{"compound": "W₂Ta₃Hf₃C₈", "space_group": "P2/m", "method": "HSE", "volume [Å³ per atom]": 11.2}
{"compound": "PdTi₂N", "space_group": "P6₃/mmc", "system": "Va_N⁰, calculated in a cell of 32 atoms", "method": "GGA-PBEsol", "density of states within about 0.4 eV of the Fermi level [states/eV per atom]": 0.791}